r²SCAN+rVV10 run on C22H20N2O3 (P1) finished: average Bader volume of C = 10.5 Å3, average Bader volume of H = 6.6 Å3, average Bader volume of O = 15.7 Å3, average Bader volume of N = 8.5 Å3
r2SCAN run on CoPd (Pmma) finished: lightness (L*) = 84, a* value = 1, b* = 3, chroma C* = 3
r2SCAN run on PdPt6Al (P4/mmm) finished: D(EF) = 0.89 per eV per atom
r²SCAN+rVV10 run on C2H5Cl (P21/c) finished: stiffness coefficient c44 = 5.5 GPa, stiffness coefficient c55 = 6.4 GPa, stiffness coefficient c66 = 3.7 GPa, stiffness coefficient c15 = 0.4 GPa, stiffness coefficient c25 = 3.4 GPa, stiffness coefficient c35 = -1.7 GPa
r²SCAN+rVV10 run on C18H11BrCl2N2O (P-1) finished: effective mass of electrons = 3.60 m₀
r²SCAN+rVV10 run on La5Sb3Br (P6_3/mcm) finished: product of resistivity and electron mean free path along the least favourable axis = 55.4 ×10⁻¹⁶ Ω m²
HSE06 run on LiAuSe (Fddd) finished: calculated minimum direct band gap = 2.61 eV, calculated SOC-corrected band gap = 2.22 eV, calculated minimum direct band gap with spin-orbit coupling = 2.35 eV
r2SCAN run on MgAg3Sn2 (Cmcm) finished: product of resistivity and electron mean free path along the least favourable axis = 18.9 ×10⁻¹⁶ Ω m²
r2SCAN run on La4Y3In4 (Immm) finished: La 5d electron count per atom (filled states) = 2.3, La 5d-band center vs. EF (occupied states) = -1.09 eV, La 4f electron count per atom (filled states) = 0.1, La 4f-band center vs. EF (occupied states) = -0.76 eV, Y 4d electron count per atom (filled states) = 1.9, Y 4d-band center vs. EF (occupied states) = -1.31 eV
r²SCAN+rVV10 run on H5IO6 (P2_1/c) finished: effective electron mass in the b direction = 0.57 m₀, electron effective mass perpendicular to the bc plane = 0.63 m₀, conduction-band effective mass along c = 0.90 m₀
r²SCAN+rVV10 run on Ag4Sb3Te8 (C2/m) finished: plasma frequency = 3.38 eV, root-mean-square Fermi velocity = 5.66 ×10⁵ m/s, ρ·λ = 26.3 ×10⁻¹⁶ Ω m², minimum plasma frequency = 3.20 eV, max. plasma freq. = 3.50 eV, electrical resistivity times electron mean free path (ρ·λ) for transport along the best axis = 24.8 ×10⁻¹⁶ Ω m²
r2SCAN run on SrAu2Sn2 (I4/mmm) finished: Au 5d electron count per atom (filled states) = 9.7, Au 5d-band center vs. EF (occupied states) = -4.89 eV, Sn 5s electron count per atom (filled states) = 1.6, Sn 5s-band center vs. EF (occupied states) = -7.61 eV, Sn 5p electron count per atom (filled states) = 3.2, Sn 5p-band center vs. EF (occupied states) = -3.09 eV
r2SCAN run on Ta2MnFe3 (R-3m) finished: Ta-5d N(EF) per eV per Ta atom = 0.88, Mn-3d N(EF) per eV per Mn atom = 0.56, Fe-3d N(EF) per eV per Fe atom = 0.58
r2SCAN run on BaScIrO6 (P312) finished: mean atomic volume = 15.6 Å³ per atom
r²SCAN+rVV10 run on In6GaBi2 (C2/m) finished: average net Bader charge per In atom = 0.11 e, average net Bader charge per Ga atom = -0.06 e, average net Bader charge per Bi atom = -0.29 e
r2SCAN run on Zr5Nb (Cmmm) finished: average net Bader charge per Zr atom = 0.23 e, average net Bader charge per Nb atom = -1.13 e
r2SCAN run on NaGdOSe (I-4m2) finished: Gd 5d electron count per atom (filled states) = 1.4, Gd 5d-band center vs. VBM (occupied states) = -3.73 eV, Gd 4f electron count per atom (filled states) = 7.1, Gd 4f-band center vs. VBM (occupied states) = -4.33 eV, O 2p electron count per atom (filled states) = 4.8, O 2p-band center vs. VBM (occupied states) = -3.96 eV
HSE06 run on BaGdAgSeS2 (Cmcm) finished: calculated band gap = 2.35 eV
r2SCAN run on RbBe2(BO3)F2 (R-3c) finished: Be quadrupolar coupling constant CQ (absolute value) = 0.210 MHz, highest nuclear quadrupole resonance frequency of beryllium = 0.105 MHz, electric field gradient Vzz at B = 2.62 ×10²¹ V/m², quadrupole asymmetry parameter for boron = 0.00, B quadrupolar coupling constant CQ (absolute value) = 2.57 MHz, highest nuclear quadrupole resonance frequency of boron = 1.29 MHz
r²SCAN+rVV10 run on La6As5S (C2/m) finished: bulk modulus = 74 GPa
r2SCAN run on SrTi2Bi2O (P4/mmm) finished: stiffness coefficient c11 = 137 GPa, stiffness coefficient c12 = 60.6 GPa, stiffness coefficient c13 = 39.4 GPa, stiffness coefficient c33 = 87.9 GPa, stiffness coefficient c44 = 17.1 GPa, stiffness coefficient c66 = 44.4 GPa
GW (G₀W₀@r²SCAN) run on γ-lithium orthothiophosphate finished: calculated band gap = 4.96 eV
r2SCAN run on Mn5B2As (I4/mcm) finished: on-site magnetic moment m_B = -0.17 μ_B, on-site magnetic moment m_As = -0.11 μ_B
r²SCAN+rVV10 run on Ba3La2UP6 (C2/m) finished: effective electron mass in the b direction = 6.4 m₀, me* (4° from [100]) = 7.0 m₀, me* at 4° from the ab-plane normal = 8.5 m₀
HSE06 run on K5BrO6 (C2/m) finished: calculated minimum direct band gap = 2.56 eV, calculated SOC-corrected band gap = 2.50 eV
HSE06 run on C20H12Cl2N2 (P-1) finished: calculated band gap = 3.27 eV
r2SCAN run on Pd2Pt3Sb2 (C2/m) finished: Pd-4d N(EF) per eV per Pd atom = 0.33, Pt-5d N(EF) per eV per Pt atom = 0.30, Sb-5s N(EF) per eV per Sb atom = 0.086, Sb-5p N(EF) per eV per Sb atom = 0.34
r2SCAN run on ScTa5C6 (C2/m) finished: electric field gradient Vzz at Sc = -0.26 ×10²¹ V/m², quadrupole asymmetry parameter for scandium = 0.15, Sc quadrupolar coupling constant CQ (absolute value) = 1.41 MHz, highest nuclear quadrupole resonance frequency of scandium = 0.301 MHz
r²SCAN+rVV10 run on Ba2SrTe2 (P4/mbm) finished: Ba-5d N(EF) per eV per Ba atom = 0.31, Sr-4d N(EF) per eV per Sr atom = 0.14, Te-5s N(EF) per eV per Te atom = 0.003, Te-5p N(EF) per eV per Te atom = 0.014
r²SCAN+rVV10 run on TiNb2Se2S4 (R3m) finished: shear modulus μ = 24.6 GPa, modulus of elasticity = 62.9 GPa, Poisson coefficient = 0.28, density ρ = 4.65 g/cm3, B = 36.1 GPa, universal anisotropy index (5G_V/GR + KV/KR − 6) = 6.7
r2SCAN run on SrGa4S7 (Pmn21) finished: effective mass of electrons = 0.56 m₀
r²SCAN + SOC run on PNH3F5 (P21/c) finished: spin splitting of the valence band = 0.00 meV, coefficient α of the SOC-induced valence-band spin splitting = 0.00 eV Å, conduction-band spin splitting = 0.00 meV, conduction-band spin-splitting coefficient α = 0.00 eV Å